DFT results

formula	symmetry	method	remark	energy of mixing from AgAuGa2Se4 and AgAuAl2Se4 in the I-4 structure [meV/atom]
AgAuAlGaSe₄	No. 82	GGA-PBEsol	doubtful: the cell and its end members may not have kept one structure	1.488